r²SCAN predicts that Au7ZnAl2 in I4/mmm has a lightness in the CIE L*a*b* color space of 92, a CIE 1976 a* coordinate of 0.00, a CIELAB b* of 8 and a C* value in CIELAB color space of 8.
r²SCAN predicts that W2Rh2Pt in C2/c, monoclinic has a lightness in the CIE L*a*b* color space of 82, a CIE 1976 a* coordinate of 0.00, a CIELAB b* of 0.00 and a C* value in CIELAB color space of 0.00.
r²SCAN gives LaNi2GaN in Cmcm a lightness in the CIE L*a*b* color space of 78, a CIE 1976 a* coordinate of 1, a CIELAB b* of 8 and a C* value in CIELAB color space of 8.
r²SCAN predicts that Mg7Ga2Al2 in C2/m, monoclinic has a lightness in the CIE L*a*b* color space of 93, a CIE 1976 a* coordinate of 0.00, a CIELAB b* of 0.00 and a C* value in CIELAB color space of 0.00.